First-principles data

crystal  method  energy change from the start [eV]
HfO2: the (−111) surface of monoclinic HfO2 with 1 N, 1 O and 2 H added, structure dd53fe  Ours   (PBEsol)  -0.36
Si: silicon with 1 B and 1 P added, and 4 Si removed, structure 5a31bc  Ours   (PBEsol)  -0.65
Al2O3: α-Al2O3 with 1 C and 1 H added, and 1 Al and 2 O removed, in charge state +2, structure 21afcf  Ours   (PBEsol)  0.72
SiO2: α-quartz with 3 O added, in charge state −2, structure 07cc50  Ours   (PBEsol)  -0.86
SiC: 4H-SiC with 2 N and 1 H added, and 3 C removed, in charge state +1, structure 2debac  Ours   (PBEsol)  -0.38